Calculated properties

Calculations on an O atom (bonded to 1 Ga and 3 Zn; 3.12 Å from the defect) at an O vacancy with one H 2.4 Å away (charge -1; as H on metal; the missing O was bonded to 1 Ga and 3 Zn; the metals nearest to the vacant site are Zn at 1.6 Å, Ga at 1.8 Å, Zn at 2.0 Å, Zn at 2.5 Å and Zn at 3.5 Å) in gallium zinc oxide (amorphous, 1 Ga per 2 Zn) with r2SCAN (remark: not checked against measurements; a learned potential made the glass; metals trap two of the electrons, and in HSE06 such forms are almost never as stable as charge +1; without the cell's charged background, about 0.2 eV higher per unit of positive charge; with the core hole its sign may differ) yield an initial-state O 1s binding energy relative to the average for oxygen in the defect-free film of 0.14 eV and an initial-state O 1s core-level binding energy shift relative to the same atom in the defect-free structure of -0.12 eV.